Computed values

Formula, Case, Method, Remark, Activation barrier from the adsorbed state [eV], Apparent activation energy (TS relative to the separated reactants) [eV], "Eb,rev referenced to the adsorbed products [eV]", "max(Ej − Ei) over all states i and later states j of the reaction path, including the desorbed state [eV]"
α-cristobalite SiO2(101) terminated by 4.9 non-geminal single silanol groups per nm², "reaction O-SbCl2* + Sb(SiMe3)3 → O-SbCl(Sb(SiMe3)2)* + SiMe3Cl (ligand swap with a co-reactant; following O-H* + SbCl3 → O-SbCl2* + HCl; the grafted Sb is bonded to one O of the surface), surface supercell of 1.63 nm²", r²SCAN+rVV10, not checked against measurements, 0.92, -0.16, 1.52, 0.92